Simulation summary

formula  space group  system  theory  result
As2 Ga3 N2 Sb1  No. 6  -  MACE-MPA-0 (machine-learned potential)  volume 19.8 Å³/atom
Rb3 Se1 Ta1 Te3  No. 36  Cm order with 40% unlike pairs  PBEsol  computed band gap 1.51 eV
Hf4CuAl  P4/mmm  on the lattice of Ti4CuAl  r2SCAN  density of states within about 0.2 eV of the Fermi level 0.674 states/eV per atom
O6 Sr1 Ta1 Y1 Zn1  No. 216  -  PBEsol  volume 12.4 Å³/atom
C1 Fe2 Ni1 Zn1  No. 123  on the lattice of Fe2NiZnN  PET-OMat-S (machine-learned potential)  shear modulus (Hill average) 77.76 GPa; Young's modulus (Hill average) 201.5 GPa; elastic constant C11 333.7 GPa; elastic constant C12 98.76 GPa; elastic constant C13 75.83 GPa; elastic constant C33 311.8 GPa
Hf2 Se4 Te2 V1  No. 12  at 3 GPa  rev-vdW-DF2  computed band gap 0.00 eV
LaYFe2CSi2  Cm  -2.4% uniaxial strain along [010]  SevenNet-0 (machine-learned potential)  energy relative to the unstrained cell 3.155 meV/atom; uniaxial stress, positive in tension -2.454 GPa
C$_{10}$H$_{18}$Br$_{2}$N$_{4}$Te$_{2}$Sn  No. 2  -  PET-MAD-S 1.6+D3(BJ) (machine-learned potential)  volume 12.1 Å³/atom
Nb2MoTe6  C2/m  -1% biaxial strain in the (100) plane  rev-vdW-DF2  volume 26.1 Å³/atom
RbSrCl3  R-3  -  HSE06  computed smallest direct gap 6.589 eV
Sc3InAl2N6  Amm2  +2.4% uniaxial strain along [010]  r2SCAN  computed smallest direct gap 1.200 eV
Se3 Sn4 Ta4 Te1  No. 107  -  HSEsol  computed band gap 0.00 eV
C2H4Sb4  Cc  at 1.5 GPa  rVV10  lowest optical phonon at the zone centre (negative if imaginary) 50.79 cm⁻¹
Ga6 Mo1  No. 225  -  PET-OMat-S (machine-learned potential)  formation energy 0.02 eV/atom
Co1 Hf2 Zr1  No. 36  -2.4% uniaxial strain along [100], other dimensions held  HISS  computed band gap 0.00 eV
As1 Bi1 Mg2 O6  No. 146  -  r2SCAN  bulk modulus 146 GPa
Cl1 Ge1 I1  No. 62  on the lattice of SnClI  optB88-vdW  hole mass (harmonic mean over directions) 0.645 m_e
Ga3 Y1  No. 221  -  LDA  density of states within about 0.2 eV of the Fermi level 0.396 states/eV per atom; mean Fermi velocity 7.578 10⁵ m/s
LaMnAl6  P4/mmm  -  SCAN+rVV10  density of states within about 0.2 eV of the Fermi level 0.331 states/eV per atom; spin polarisation near the Fermi level -27.40 %; largest spin moment on one atom 3.041 μB
Cr1 I6 Mg1 Rb1  No. 149  -  PBEsol  net magnetic moment 0.33 μB/atom
F6 N1 Ni1 O2  No. 65  on the lattice of PtNO2F6  HSE06+D3(BJ)  largest spin moment on one atom 0.333 μB
La2IrIn8  P4/mmm  -  PBEsol  density of states within about 0.4 eV of the Fermi level 0.403 states/eV per atom
Pt3 Sb2 Zn1  No. 63  -  MACE-MPA-0 (machine-learned potential)  lowest optical phonon at the zone centre (negative if imaginary) 37.43 cm⁻¹
Ga2 Hf2 Nb1  No. 127  on the lattice of Ta2NbGa2  optB88-vdW  density of states within about 0.2 eV of the Fermi level 0.775 states/eV per atom